Simulation summary

silanol-terminated SiO$_{2}$(101) in the α-cristobalite structure, α$_{OH}$ = 4.9 OH/nm² (single silanols only), reaction O-H* + ZrCl4 → O-ZrCl3* + HCl (first ligand exchange), 1.63 nm² cell
functional: transition-state theory on ωB97M-V//r2SCAN+rVV10
remark: r2SCAN+rVV10 missed its lab check on barriers; a lower path may exist; the saddle may be that of another motion
lg(k/s⁻¹), adsorbed state → TS, at 100 °C: 6.4
lg(k/s⁻¹), adsorbed state → TS, at 200 °C: 8.0
lg(k/s⁻¹), adsorbed state → TS, at 300 °C: 9.1
lg(k/s⁻¹), adsorbed state → TS, at 400 °C: 9.8

H/Ge(001)-(2×1), H-covered everywhere but the reaction site, reaction H* + Cl* → HCl(g) (recombinative desorption) at the two atoms of one dimer (Ge-H and Sn-Cl), 2.56 nm² cell
functional: transition-state theory on r2SCAN+rVV10
remark: this method missed its lab check on barriers; the products lie above the transition state
log k (base 10, s⁻¹), 300 °C: -1.5
log k (base 10, s⁻¹), 400 °C: 0.6
log k (base 10, s⁻¹), 500 °C: 2.2

clean Si(111)-2×2 with adatoms, reaction NH3(g) → NH2* + H* (dissociative adsorption; NH2 goes to the Si adatom and H to the Si rest atom) at an adatom and the nearest rest atom (bare Si and bare Si), 1.54 nm² cell
functional: transition-state theory on r2SCAN+rVV10
remark: this method missed its lab check on barriers; a spin crossing wasn't calculated; the surface has already gained unpaired spins
log10(k$_{f}$/s⁻¹) at 400 °C starting from the adsorbed pre-reaction complex: 8.5
log10(k$_{f}$/s⁻¹) at 600 °C starting from the adsorbed pre-reaction complex: 9.4
log10(k$_{f}$/s⁻¹) at 800 °C starting from the adsorbed pre-reaction complex: 10.0
log10(k$_{f}$/s⁻¹) at 1000 °C starting from the adsorbed pre-reaction complex: 10.4

clean Ge(3 ML)/Si(001)-(2×1), reaction AsH3(g) → AsH2* + H* (dissociative adsorption) at the two atoms of one dimer (bare Ge and bare Ge), 2.36 nm² cell
functional: transition-state theory on r2SCAN+rVV10
remark: this method missed its lab check on barriers
lg(k/s⁻¹), adsorbed state → TS, at 800 °C: 9.1
lg(k/s⁻¹), adsorbed state → TS, at 1000 °C: 9.6

otherwise clean GaN(10-10), strained by +3.0% in its plane, reaction H* + H* → H2(g) (recombinative desorption) at two bonded surface atoms (Ga-H and N-H), 1.40 nm² cell
functional: transition-state theory on HSE06-D3(BJ)//r2SCAN+rVV10
remark: r2SCAN+rVV10 missed its lab check on barriers
log k (base 10, s⁻¹), 700 °C: 1.3
log k (base 10, s⁻¹), 900 °C: 3.4
log k (base 10, s⁻¹), 1100 °C: 4.9

HfF4(100) with one added HfF4 unit, ligand transfer F* + AlCl(CH3)2 → CH3* + AlFCl(CH3), which hands CH3 to the added Hf atom (originally bonded to 6 F), 1.52 nm² cell
functional: transition-state theory on r2SCAN+rVV10
remark: this method missed its lab check on barriers; a higher saddle may lie on the way; the barrier may be largely the molecule's release from another site; the products lie above the transition state
log10 of the rate coefficient in s⁻¹ for crossing the activation barrier from the adsorbed state, 150 °C: -0.5
log10 of the rate coefficient in s⁻¹ for crossing the activation barrier from the adsorbed state, 250 °C: 1.8
log10 of the rate coefficient in s⁻¹ for crossing the activation barrier from the adsorbed state, 350 °C: 3.4

amorphous HfO$_{2}$ with 6.7 OH groups per square nanometer, reaction O-Hf(NMe2)3* + H2O → O-Hf(NMe2)2(OH)* + HNMe2 (co-reactant's ligand exchange; following O-H* + Hf(NMe2)4 → O-Hf(NMe2)3* + HNMe2; the grafted Hf is bonded to one O and one OH of the surface), 1.19 nm² cell
functional: transition-state theory on r2SCAN+rVV10
remark: this method missed its lab check on barriers; a barrierless path may exist; one patch of a glass that a learned potential made; the barrier may be largely the molecule's release from another site
lg(k/s⁻¹), adsorbed state → TS, at 100 °C: 10.7
lg(k/s⁻¹), adsorbed state → TS, at 200 °C: 11.1
lg(k/s⁻¹), adsorbed state → TS, at 300 °C: 11.4
lg(k/s⁻¹), adsorbed state → TS, at 400 °C: 11.5

NH$_{2}$/NH-terminated β-Si$_{3}$N$_{4}$(0001) (6.0 NH$_{2}$/nm², 6.0 NH/nm²), etch step (*N)2(*NH)Si(CH3) + HF(g) + H2O(g) → (*N)2(*NH)SiF + CH4(g) + H2O(g) (HF replacing CH3, with H2O as the proton's relay), 1.50 nm² cell
functional: transition-state theory on HSE06-D3(BJ)//r2SCAN+rVV10 with a CCSD(T) cluster correction
remark: r2SCAN+rVV10 missed its lab check on barriers
log₁₀[k(25 °C)/s⁻¹] for reaction from the adsorbed complex: -26.5
log₁₀[k(250 °C)/s⁻¹] for reaction from the adsorbed complex: -9.8
log₁₀[k(600 °C)/s⁻¹] for reaction from the adsorbed complex: -0.9

α-AlF$_{3}$(01$\bar{1}$2) (CN = 5 site), ligand transfer F* + AlCl(CH3)2 → CH3* + AlFCl(CH3), which hands CH3 to a top Al atom (originally bonded to 5 F), 1.92 nm² cell
functional: transition-state theory on rev-vdW-DF2//r2SCAN+rVV10
remark: r2SCAN+rVV10 missed its lab check on barriers; a higher saddle may lie on the way; the products lie above the transition state; the saddle may be that of another motion
log10 of the rate coefficient in s⁻¹ for crossing the activation barrier from the adsorbed state, 150 °C: 2.4
log10 of the rate coefficient in s⁻¹ for crossing the activation barrier from the adsorbed state, 250 °C: 4.1
log10 of the rate coefficient in s⁻¹ for crossing the activation barrier from the adsorbed state, 350 °C: 5.2

clean (2×1)-reconstructed Si$_{0.75}$Ge$_{0.25}$(001) under −1.0% epitaxial strain, matched to Si, reaction SiH2Cl2(g) → SiHCl2* + H* (dissociative adsorption) at the two atoms of one dimer (bare Ge and bare Ge), 2.36 nm² cell
functional: transition-state theory on r2SCAN+rVV10
remark: this method missed its lab check on barriers; one random arrangement of the alloy
lg(k/s⁻¹), adsorbed state → TS, at 800 °C: 9.4
lg(k/s⁻¹), adsorbed state → TS, at 1000 °C: 9.8

clean Si(001)-2×1 whose outermost atomic layer is Sb, reaction N (adatom) + Sb (top layer) → N (top layer) + Sb (adatom) (an adatom's exchange into the top layer), 2.36 nm² cell
functional: transition-state theory on HSE06-D3(BJ)//r2SCAN+rVV10
remark: not checked against measurements
log k (base 10, s⁻¹) relative to an intermediate as the starting state, T = 400 °C: 7.6
log k (base 10, s⁻¹) relative to an intermediate as the starting state, T = 600 °C: 8.7
log k (base 10, s⁻¹) relative to an intermediate as the starting state, T = 800 °C: 9.5
log k (base 10, s⁻¹) relative to an intermediate as the starting state, T = 1000 °C: 10.0

β-ZrF4(100), ligand transfer F* + Hacac → acac* + HF, which hands acac to a top Zr atom (originally bonded to 6 F), 1.54 nm² cell
functional: transition-state theory on ωB97M-V//r2SCAN+rVV10
remark: r2SCAN+rVV10 missed its lab check on barriers; the products lie above the transition state
log10 of the rate coefficient in s⁻¹ for crossing the activation barrier from the adsorbed state, 150 °C: 5.8
log10 of the rate coefficient in s⁻¹ for crossing the activation barrier from the adsorbed state, 250 °C: 7.2
log10 of the rate coefficient in s⁻¹ for crossing the activation barrier from the adsorbed state, 350 °C: 8.1